First-principles data

MnMo(010) surface in Cmmm, orthorhombic, 4.2 Å film; WC; net magnetic moment 0.59 μB/atom
Fe3Ni2(110) surface in I4/mmm, tetragonal, 3.5 Å film; GGA-PBE; net magnetic moment 2.05 μB/atom
FeSb2, (010) surface slab, about 13 Å thick, with As for the outermost Sb; DFT-LDA; net magnetic moment 0.20 μB/atom
Co3Cu2(001) surface in Immm, orthorhombic, 18.2 Å film; DFT-LDA; net magnetic moment 0.90 μB/atom
Ge5Mn6NdSi in P-6m2, hexagonal; GGA-PBE; net magnetic moment 1.09 μB/atom
FeSbTi, (110) surface slab, about 8 Å thick; GGA-PBEsol; net magnetic moment 0.31 μB/atom
rutile O2V; rev-vdW-DF2; net magnetic moment 0.33 μB/atom
Li4Mn3FeAs4O16 in Pm; GGA-PBE (remark: not the ground state); net magnetic moment 0.68 μB/atom
CoFe2, (010) surface slab, about 8 Å thick ({110} on the underlying cubic axes); GGA-PBEsol; net magnetic moment 2.32 μB/atom
Fe2As in P4/nmm, (001) surface, 11.5 Å film; DFT-LDA; net magnetic moment 1.05 μB/atom
PdCo5NiAgIn4 in Pmm2; DFT-LDA; net magnetic moment 0.47 μB/atom
Ni3Pt2(100) surface in C2/m, monoclinic, 7.5 Å film; GGA-PBEsol; net magnetic moment 0.62 μB/atom
AlCoInMn in Imma, orthorhombic; revPBE; net magnetic moment 0.64 μB/atom
VSeTe in P-3m1, sheet, 1 layer; DFT-LDA; net magnetic moment 0.21 μB/atom
Al, (311) surface slab, about 11 Å thick, with Ti for the outermost Al; optB86b-vdW; net magnetic moment 0.20 μB/atom
B20 MnSi(001) surface, 8.9 Å film; BLYP; net magnetic moment 0.75 μB/atom